* Si0.5Ge0.5(100) 2×1 with a single Cl bonded to each dimer atom, etch step (*Ge)(*Si)SiCl2 + HCl(g) → (*Si)SiCl3 + *GeH (HCl breaking the Si-Ge back bond; once the site has reacted with 1 HCl), periodic surface cell, 1.22 nm² in area: transition-state theory on HSE06-D3(BJ)//r2SCAN+rVV10 (remark: r2SCAN+rVV10 missed its lab check on barriers; includes the strain of a crowded layer; one random arrangement of the alloy) log10 of the rate per empty site in s⁻¹ for gas-phase reactant at 1 Torr crossing the barrier at 25 °C -23.9, log10 of the rate per empty site in s⁻¹ for gas-phase reactant at 1 Torr crossing the barrier at 250 °C -12.6, log10 of the rate per empty site in s⁻¹ for gas-phase reactant at 1 Torr crossing the barrier at 600 °C -6.5, log10 of the surface reaction rate constant in s⁻¹ at 25 °C, from the adsorbed state -17.9, log10 of the surface reaction rate constant in s⁻¹ at 250 °C, from the adsorbed state -5.6